Compound  Symmetry  Method  Hole mass (harmonic mean over directions) [m_e]
ordered Cd0.5Zn0.5S  P3m1, trigonal  PBE+D3+U  0.503